Calculated properties

| Formula | Space group | Case | Theory | Remark | Result |
|---|---|---|---|---|---|
| cubic AlY | Pm3̄m, No. 221 | (110) surface plane, 7.6 Å film | PBEsol | - | DOS near E_F (about ±0.2 eV) 1.099 states/eV per atom |
| Zr4Se2TeS5 | Cm | - | LAK | doubtful: it includes the strain energy of another functional's geometry | mixing energy relative to Zr₂SeTe₃ and Zr₂SeS₃ in the Pm structure 7.664 meV atom⁻¹ |